| Compound | Space group | Case | Theory | Remark | Result |
|---|---|---|---|---|---|
| Cs2F6NaW | Fm-3m | neutral cesium vacancy, pure-element reservoirs, 30-atom supercell | PET-MAD-S 1.6 (machine-learned potential) | - | formation energy E_f 1.43 eV |
| K2RuBr6 | Fm-3m | - | LDA | - | density of states within about 0.4 eV of the Fermi energy 0.546 states/eV per atom; spin polarization ratio near the Fermi energy -55.79 %; largest on-site spin moment 1.377 μ_B |
| Cr3SiZr2 | P63/mmc | neutral silicon vacancy, 36-atom simulation cell | r2SCAN | - | average outward breathing displacement of the defect's nearest neighbours 0.003 Å; maximum host-atom displacement Δr_max 0.019 Å |
| InN8Sc3Y4 | Imm2 | strontium-on-yttrium substitution (site 2 of 4), 1 out of 8 | r²SCAN+D3(BJ)-ATM | doubtful | M_tot per cell 0.481 μ_B; largest on-site spin moment 0.077 μ_B |
| IrGeSe | P-1 | neutral Ge-on-Ir antisite, 36-atom cell, from the pure elements | LDA | doubtful: it includes the strain energy of another functional's geometry | formation energy E_f 2.39 eV |
| Mg2Nb2O7 | P-1 | neutral Mg-on-Nb antisite (6-fold site), 44-atom cell | mBEEF | - | M_tot per cell 2.999 μ_B; largest on-site spin moment 1.179 μ_B |
| L12 Pt3Sn | - | beryllium-on-platinum substitution, dopant: Be, 16.7% | v2-sregTM | - | density of states within about 0.4 eV of the Fermi energy 0.444 states/eV per atom |
| BaPtBiO6 | P312 | neutral Cu interstitial, 27-atom cell | vdW-DF3-opt1 | - | density of states within about 0.4 eV of the Fermi energy 0.315 states/eV per atom |